Compound & Space group & Functional & VRH Poisson's ratio & Longitudinal wave velocity of the polycrystalline aggregate [km s⁻¹] & Transverse wave speed cT in a polycrystalline solid [km s⁻¹] & Debye temperature (elastic) [K] \\
\hline
CdMg3O4 & Pm-3m & DFT (PBEsol) & 0.257 & 7.472 & 4.273 & 642.9 \\